Computed values

At the PBE0-D3(BJ) on r²SCAN+rVV10 geometries level, the reaction Si-O + HBr → Si-Br + H-O of one molecule with one Si-O bond in a-Si2N2O (at one 1.62 Å bond picked for a low transition state, with the attacked Si bonded to 2 O and 2 N, and the leaving O to 2 Si at an angle of 120° to the bond) (remark: a learned potential made the glass) shows a theoretical HOMO–LUMO gap at Γ of the initial molecule-free cell of 4.96 eV and a theoretical Eg (supercell, Γ, pre-reaction complex) of 4.94 eV.
According to PBE0-D3(BJ) on r²SCAN+rVV10 geometries, the reaction Si-CH3 + NH3 → Si-NH2 + CH4 of one molecule with one Si-CH3 bond in porous organosilicate glass (SiCOH) with a CH3:Si ratio of 2:3 (Si27C18O45H54 model) (at one 1.84 Å bond picked for a low transition state and for a low product, with the attacked Si bonded to 3 O and 1 C, and the leaving C to 3 H and 1 Si at angles of 111°, 111° and 111° to the bond) (remark: the glass is a bond-switching model) has a theoretical HOMO–LUMO gap at Γ of the initial molecule-free cell of 7.70 eV, a theoretical Eg (supercell, Γ, pre-reaction complex) of 6.77 eV, a theoretical Eg (Γ point, TS) of 4.81 eV and a theoretical Γ-point electronic gap of the cell in the reaction's final state of 6.70 eV.
According to PBE0-D3(BJ) on r²SCAN+rVV10 geometries, the reaction Si-N + NH3 → Si-NH2 + H-N of one molecule with one Si-N bond in Si36N22C28H54 model of a-SiCN:H at 39 at% H (at one 1.77 Å bond picked for a low transition state, with the attacked Si bonded to 2 N and 2 C, and the leaving N to 1 H and 2 Si at angles of 116° and 118° to the bond) (remark: the glass is a bond-switching model) has a theoretical HOMO–LUMO gap at Γ of the initial molecule-free cell of 5.49 eV, a theoretical Eg (supercell, Γ, pre-reaction complex) of 5.46 eV, a theoretical Eg (Γ point, TS) of 5.46 eV and a theoretical Γ-point electronic gap of the cell in the reaction's final state of 5.45 eV.
At the PBE0-D3(BJ) on r²SCAN+rVV10 geometries level, the reaction Si-C + NH3 → Si-NH2 + H-C of one molecule with one Si-C bond in Si46N32C26H28 model of a-SiCN:H at 21 at% H (at one 1.96 Å bond picked for a low transition state, with the attacked Si bonded to 1 H and 3 C, and the leaving C to 4 Si at angles of 87°, 99° and 117° to the bond) (remark: the glass is a bond-switching model; this glass's gap and easiest reactions may be those of defects) shows a theoretical HOMO–LUMO gap at Γ of the initial molecule-free cell of 4.65 eV, a theoretical Eg (supercell, Γ, pre-reaction complex) of 4.66 eV and a theoretical Γ-point electronic gap of the cell in the reaction's final state of 4.58 eV.
According to PBE0-D3(BJ) on r²SCAN+rVV10 geometries, the reaction Si-N + H2 → Si-H + H-N of one molecule with one Si-N bond in SiOCN (amorphous, 11 at% H, model formula Si40O40N18C10H14) (at one 1.73 Å bond picked for a low transition state, with the attacked Si bonded to 2 O, 1 N and 1 C, and the leaving N to 3 Si at angles of 107° and 135° to the bond) (remark: the glass is a bond-switching model; the highest of 2 saddles; the attacked bond doesn't fully break) has a theoretical Eg (Γ point, TS) of 5.92 eV.
At the PBE0-D3(BJ) on r²SCAN+rVV10 geometries level, the reaction Si-N + NH3 → Si-NH2 + H-N of one molecule with one Si-N bond in a-Hf2Si2O5N2 (at one 1.7 Å bond picked as typical, with the attacked Si bonded to 2 O and 2 N, and the leaving N to 3 Si at angles of 122° and 123° to the bond) (remark: a learned potential made the glass; the attacked bond doesn't fully break) shows a theoretical Γ-point electronic gap of the cell in the reaction's final state of 4.89 eV.
At the PBE0-D3(BJ) on r²SCAN+rVV10 geometries level, the reaction Si-CH3 + H2O → Si-OH + CH4 of one molecule with one Si-CH3 bond in amorphous Si40C44H60 (SiC:H, [H] = 42 at.%) (at one 1.89 Å bond picked as typical, with the attacked Si bonded to 4 C, and the leaving C to 3 H and 1 Si at angles of 104°, 109° and 122° to the bond) (remark: the glass is a bond-switching model) shows a theoretical HOMO–LUMO gap at Γ of the initial molecule-free cell of 4.32 eV, a theoretical Eg (supercell, Γ, pre-reaction complex) of 4.32 eV, a theoretical Eg (Γ point, TS) of 4.30 eV and a theoretical Γ-point electronic gap of the cell in the reaction's final state of 4.32 eV.
At the r²SCAN+rVV10 level, the reaction B-N + NH3 → B-NH2 + H-N of one molecule with one B-N bond in non-crystalline sp² BN (at one 1.46 Å bond picked as typical, with the attacked B bonded to 3 N, and the leaving N to 3 B at angles of 106° and 128° to the bond) (remark: the glass is a bond-switching model) shows a theoretical HOMO–LUMO gap at Γ of the initial molecule-free cell of 2.40 eV and a theoretical Γ-point electronic gap of the cell in the reaction's final state of 2.58 eV.
According to PBE0-D3(BJ) on r²SCAN+rVV10 geometries, the reaction Si-O + HF → Si-F + H-O of one molecule with one Si-O bond in amorphous MgSiO3 (at one 1.64 Å bond picked for a low transition state, with the attacked Si bonded to 4 O, and the leaving O to 1 Si and 2 Mg at angles of 125° and 141° to the bond) (remark: a learned potential made the glass; the molecule splits at another bond first) has a theoretical Γ-point electronic gap of the cell in the reaction's final state of 6.69 eV.
According to PBE0-D3(BJ) on r²SCAN+rVV10 geometries, the reaction B-N + H2 → B-H + H-N of one molecule with one B-N bond in amorphous SiBCN with 8% H (modelled as Si28B24N54C8H10) (at one 1.46 Å bond picked for a low transition state, with the attacked B bonded to 1 N and 2 C, and the leaving N to 1 B and 2 Si at angles of 98° and 130° to the bond) (remark: the glass is a bond-switching model; this glass's gap and easiest reactions may be those of defects) has a theoretical HOMO–LUMO gap at Γ of the initial molecule-free cell of 3.82 eV and a theoretical Eg (supercell, Γ, pre-reaction complex) of 3.82 eV.
According to PBE0-D3(BJ) on r²SCAN+rVV10 geometries, the reaction Ti-O + H2 → Ti-H + H-O of one molecule with one Ti-O bond in a-TiO2 (at one 1.92 Å bond picked as typical, with the attacked Ti bonded to 6 O, and the leaving O to 3 Ti at angles of 97° and 155° to the bond) (remark: a learned potential made the glass; reducing the cations instead may be far more favourable; the attacked bond doesn't fully break) has a theoretical Eg (Γ point, TS) of 4.24 eV and a theoretical Γ-point electronic gap of the cell in the reaction's final state of 3.77 eV.
According to PBE0-D3(BJ) on r²SCAN+rVV10 geometries, the reaction Al-O + H2S → Al-SH + H-O of one molecule with one Al-O bond in a-Al2O3 (at one 1.77 Å bond picked for a low transition state, with the attacked Al bonded to 4 O, and the leaving O to 3 Al at angles of 91° and 138° to the bond) (remark: a learned potential made the glass) has a theoretical HOMO–LUMO gap at Γ of the initial molecule-free cell of 6.23 eV and a theoretical Eg (supercell, Γ, pre-reaction complex) of 6.27 eV.
At the PBE0-D3(BJ) on r²SCAN+rVV10 geometries level, the reaction Al-O + H2O → Al-OH + H-O of one molecule with one Al-O bond in amorphous MgAl2O4 (at one 1.82 Å bond picked as typical, with the attacked Al bonded to 5 O, and the leaving O to 2 Al and 1 Mg at angles of 98° and 116° to the bond) (remark: a learned potential made the glass) shows a theoretical HOMO–LUMO gap at Γ of the initial molecule-free cell of 6.06 eV.